DFT results

Q: What does PBEsol give for the (001) surface of orthorhombic WCoB (Pnma) (13.1-Å-thick slab)?
A: The γ_surf is 4.4 J/m².

Task: estimate the PET-OMat-S (machine-learned potential) result for the (11-20) surface of rhombohedral ordered Ga0.4Al0.6As0.6Sb0.4 (R3m) (4.2-Å-thick slab).
Answer: γ_surf 0.4 J/m²

Task: estimate the MACE-MPA-0 (machine-learned potential) result for the (11-20) surface of CdZnS2 (R3m) (3.9 Å film).
Answer: γ_surf 0.2 J/m²

Q: What does MS2 give for the (110) surface of CuSn4 (Ccce) (11.1 Å film) (remark: doubtful: it includes the strain energy of another functional's geometry)?
A: The γ_surf is 0.6 J/m².

Task: estimate the PBEsol result for the (100) surface of monoclinic Tl2PbSnTe4 (C2/m) (7.4-Å-thick slab).
Answer: γ_surf 0.4 J/m²

Q: What does SevenNet-l3i5 (machine-learned potential) give for the (100) surface of löllingite (iron diarsenide) (5.2-Å-thick slab)?
A: The γ_surf is 0.7 J/m².

Q: What does LDA give for the (001) surface of cubic CsO4Cl (16.2-Å-thick slab) (remark: doubtful: it includes the strain energy of another functional's geometry)?
A: The γ_surf is 0.1 J/m².

Q: What does MACE-MPA-0 (machine-learned potential) give for the (11-20) surface of rhombohedral PbMgSSe (R3m) (6.0-Å-thick slab)?
A: The γ_surf is 0.4 J/m².

Q: What does r²SCAN give for the (111) surface of L12 Zr3Al (7.6-Å-thick slab) (remark: doubtful: it includes the strain energy of another functional's geometry)?
A: The γ_surf is 1.8 J/m².

Q: What does LDA give for the (100) surface of orthorhombic MgPb (Pmma) (13.3-Å-thick slab) (remark: doubtful: it includes the strain energy of another functional's geometry)?
A: The γ_surf is 0.6 J/m².

Q: What does PBEsol give for the (100) surface of high-temperature tetragonal niobium oxide phosphate (12.9-Å-thick slab)?
A: The γ_surf is 1.2 J/m².

Q: What does PBEsol give for the (11-20) surface of hexagonal tungsten mononitride (P-6m2) (5.7-Å-thick slab)?
A: The γ_surf is 2.0 J/m².

Task: estimate the PBEsol result for the (110) surface of PtNiAl2 (P4/mmm) (8.4 Å film).
Answer: γ_surf 1.5 J/m²

Q: What does PBEsol give for the (010) surface of monoclinic ordered Na0.5Li0.5AlO2 (C2/m) (7.1-Å-thick slab)?
A: The γ_surf is 1.8 J/m².

Task: estimate the r²SCAN result for the (010) surface of orthorhombic ordered W0.5Mo0.5Ge0.5Si1.5 (Amm2) (6.8-Å-thick slab).
Answer: γ_surf 2.2 J/m²

Q: What does MACE-MPA-0+D3(BJ) (machine-learned potential) give for the (11-20) surface of rhombohedral ordered Mg0.5Zn0.5Te (R3m) (4.4-Å-thick slab)?
A: The γ_surf is 0.4 J/m².

Q: What does optB88-vdW give for the (010) surface of monoclinic ordered Hf0.5Ti0.5Si (P2_1/m) (5.6-Å-thick slab) (remark: doubtful: it includes the strain energy of another functional's geometry)?
A: The γ_surf is 2.0 J/m².

Q: What does PBEsol give for the (110) surface of vacancy-ordered double perovskite Cs2SnCl6 (Fm-3m) (11.0 Å film)?
A: The γ_surf is 0.1 J/m².

Q: What does EAM (force field) give for the (111) surface of cubic Ag3Pd (Pm-3m) (11.8-Å-thick slab)?
A: The γ_surf is 1.0 J/m².

Task: estimate the MACE-MPA-0 (machine-learned potential) result for the (100) surface of orthorhombic ordered W0.5Mo0.5N (Imm2) (4.3-Å-thick slab).
Answer: γ_surf 2.1 J/m²

Task: estimate the r2SCAN+rVV10 result for the (10-10) surface of trigonal ordered W0.5Mo0.5Si (P-3m1) (8.1-Å-thick slab) (remark: doubtful: it includes the strain energy of another functional's geometry).
Answer: γ_surf 2.5 J/m²

Task: estimate the PBEsol result for the (100) surface of HfZrTi2O8 (I-4m2) (6.8 Å film) (remark: doubtful: it includes the strain energy of another functional's geometry).
Answer: γ_surf 0.8 J/m²

Task: estimate the revPBE result for the (110) surface of NbP (I41md) (5.9 Å film) (remark: doubtful: it includes the strain energy of another functional's geometry).
Answer: γ_surf 2.0 J/m²

Task: estimate the r²SCAN result for the (001) surface of rutile-type magnesium dihydride (12.0-Å-thick slab) (remark: doubtful: it includes the strain energy of another functional's geometry).
Answer: γ_surf 0.8 J/m²

Task: estimate the PBEsol result for the (001) surface of tetragonal ordered Sc0.5In0.5N (I4_1/amd) (9.1-Å-thick slab).
Answer: γ_surf 1.1 J/m²

Task: estimate the BLYP result for the (110) surface of MnPtSb (F-43m) (8.8 Å film) (remark: doubtful: it includes the strain energy of another functional's geometry).
Answer: γ_surf 0.7 J/m²

Task: estimate the LDA result for the (101) surface of BaFe2P2 (I4/mmm) (14.5 Å film) (remark: doubtful: it includes the strain energy of another functional's geometry).
Answer: γ_surf 1.9 J/m²

Task: estimate the PBE result for the (110) surface of ScYN2 (P4/mmm) (7.0 Å film) (remark: doubtful: it includes the strain energy of another functional's geometry).
Answer: γ_surf 0.9 J/m²

Task: estimate the PBE result for the (001) surface of CrB-type nickel monoboride (4.5-Å-thick slab).
Answer: γ_surf 2.5 J/m²

Q: What does r²SCAN give for the (110) surface of orthorhombic NbPt2Al3 (Pmc2_1) (7.4-Å-thick slab) (remark: doubtful: it includes the strain energy of another functional's geometry)?
A: The γ_surf is 1.5 J/m².

Q: What does PBEsol give for the (010) surface of orthorhombic ordered NbAs0.5P0.5 (Imm2) (5.1-Å-thick slab)?
A: The γ_surf is 2.8 J/m².

Q: What does PET-OMat-S (machine-learned potential) give for the (11-20) surface of rhombohedral ordered In0.8Ga0.2As0.4Sb0.6 (R3m) (9.0-Å-thick slab)?
A: The γ_surf is 0.3 J/m².